DFT results

1. TiGeRuO6 in Pc, #7: r2SCAN meta-GGA energy of formation -2.10 eV per atom
2. HfFeAs2 in P4/nmm: r²SCAN+rVV10 energy of formation -0.60 eV per atom